When Ge5Si3 (P3m1) (+1% axial strain in the [11-20] direction) is calculated with PW91, the atomic volume is 22.7 Å3/atom.

When AsSb3Se2Te4 (R3m) is calculated with DFT (LDA), the atomic volume is 28.1 Å3/atom.